With r²SCAN, we obtain for C3Ta2Zr2 (C2/m, #12) a shear modulus G of 150 GPa and an E of 367 GPa.
Calculations on AlSr2Zn2 (Immm, #71) with r²SCAN, from the Fermi surface yield a mean intraband plasma frequency of 4.29 eV.
Calculations on the (201) face of C4Nb3Ta (Cmmm, #65) with r²SCAN yield a surface energy σ of 1.60 J m⁻².
With r²SCAN, we obtain for Ni5SnZn2 (I4/mmm, #139) a theoretical density of 9.35 g cm⁻³, a formation energy with respect to competing phases of 22 meV per atom, an E_coh of 3.86 eV/atom and an electronic density of states at the Fermi level N(E_F) of 0.46 per eV per atom.
Calculations on SbSe4Y5 (Immm, #71) with G₀W₀@r²SCAN yield a τ_e at 2 eV (G₀W₀) of 4.1 fs, a G0W0 electron inelastic mean free path at 2 eV of 1.82 nm, a G0W0 electron inelastic mean free path at 5 eV of 0.6 nm, a G0W0 quasiparticle lifetime of holes 2 eV below the Fermi level of 8.3 fs and an inelastic mean free path (IMFP) of 2 eV holes from G₀W₀ of 3.6 nm.
Calculations on Bi2ScS4Br (C2/m) with r²SCAN+rVV10 yield a shear modulus G of 25 GPa and an E of 62 GPa.
With r²SCAN, we obtain for the (010) surface of CdZn2O3 (Cmc21) a surface energy σ of 1.02 J m⁻².
With Meep, on r²SCAN, we obtain for Er4BSe3 (Cmmm) an extinction ratio of the wire grid at 365 nm of 11.6 dB and a 365 nm transmittance as a wire-grid polarizer of 75 %.
With Boltzmann equation in r²SCAN+rVV10, with Bi's mass set to 40, we obtain for Ca2BiO2(AsO4) (Cmc21) (temperature: 300, mass of: Bi, mass: 40.0) an average lattice thermal conductivity at 300 K (BTE, r2SCAN) with the atomic mass of one element changed of 2.42 W/(m K), a maximum directional κ_L at 300 K from the r2SCAN phonon Boltzmann transport equation with one element's mass modified of 3.45 W/(m K), a r2SCAN BTE phonon thermal conductivity κ_ph in the direction of poorest heat conduction at 300 K, with one element assigned a different mass of 1.52 W/(m K), a κ_L,max/κ_L,min at 300 K (r²SCAN, BTE, mass of one element modified) of 2.27, a κ_lat (avg., isotopically pure, 300 K, r2SCAN-BTE, mass of one element modified) of 2.43 W/(m K) and a mean phonon Γ/ω at 300 K (r2SCAN BTE, atomic mass of one species altered) of 2.74 %.
Calculations on Ag3FeO8V2 (C2/c, #15) with r²SCAN yield a net magnetic moment μ of 0.00 μB per atom.
Calculations on Ba2InTaO6 (Fm-3m) with r²SCAN, harmonic yield a r2SCAN wavenumber of the lowest Γ-point optical phonon (negative when imaginary) of 68 cm⁻¹, a r2SCAN wavenumber of the highest optical mode at Γ excluding the non-analytical term of 817 cm⁻¹, a lowest wavenumber of the cell-doubling phonons calculated with r2SCAN (negative if imaginary) of 82 cm⁻¹, a r2SCAN imaginary soft-mode frequency (most negative value, 0 if none) of 0 cm⁻¹, a maximum phonon energy ħω_max (r²SCAN) of 817 cm⁻¹ and a mean phonon wavenumber at the r²SCAN level of 289 cm⁻¹.
With HSE06+D3, we obtain for NaTeTl (P4/nmm, #129) an E_form of -0.65 eV/atom.